Calculated properties

monoclinic CaP3 (space group C2/m) by DFT-r2SCAN → average Bader volume of Ca 13.9 Å³, average Bader volume of P 22.4 Å³